First-principles data

Formula & Functional & O-H bond length within the adsorbate [Å] \\
\hline
MoO(NH$_{2}$)(OH)/β-Mo$_{2}$N(001) (mixed Mo/N termination) & rev-vdW-DF2 & 0.98 \\